Computed values

Q: What does r2SCAN give for Y3GaO6 (R-3, #148) (non-spin-polarized)?
A: The bulk modulus is 159 GPa.

Q: What does r2SCAN give for Hf5Zr2N2 (C2/m, #12)?
A: The bulk modulus is 142 GPa.

Q: What does r2SCAN+rVV10 give for SrHg2Sn2 (C2/m)?
A: The bulk modulus is 47 GPa.

Q: What does r2SCAN give for LiRhS2 (R-3m, #166)?
A: The bulk modulus is 74 GPa.

Task: estimate the r2SCAN result for Ba2Rh2Sn (Immm, #71).
Answer: bulk modulus 46 GPa

Q: What does r2SCAN give for Na7Ti13O26 (P-1, #2)?
A: The bulk modulus is 94 GPa.

Task: estimate the PBEsol result for TiTa8 (I4/mmm, #139).
Answer: bulk modulus 197 GPa

Task: estimate the r2SCAN result for Rb2SrSnTe4 (I-42m, #121).
Answer: bulk modulus 16 GPa

Task: estimate the r2SCAN+rVV10 result for BeHgSn2As4 (I-42m, #121).
Answer: bulk modulus 65 GPa

Q: What does r2SCAN+rVV10 give for Sr2In2SnS7 (P21/m)?
A: The bulk modulus is 60 GPa.

Q: What does r2SCAN+U give for Ca6AlCr3Si6O24 (C2/c, #15)?
A: The bulk modulus is 163 GPa.

Q: What does r2SCAN give for zinc-blende Ge0.5Si0.5?
A: The bulk modulus is 84 GPa.